First-principles data

absorbed moisture (a single H2O, molecular or as two -OH groups) in InGaZnO4 quenched to the amorphous state at 270 K/ps, Fermi level at the conduction band minimum, against water vapour by DD-PBE0 (remark: a learned potential made the glass; not checked against measurements, and a related check on crystals missed; without dispersion) -> standard deviation over sites beside voids of the formation energy (charge 0, as two hydroxyls) 0.29 eV, standard deviation over sites beside voids of the formation energy (charge 0, as a whole molecule) 0.24 eV
an interstitial N2 molecule in amorphous In-Ga oxide (In:Ga = 1:2), Fermi level at the conduction band minimum, against N2 gas by HSE06 (remark: a learned potential made the glass; not checked against measurements; without dispersion) -> SD of E_f over sites next to voids (q = 0) 0.40 eV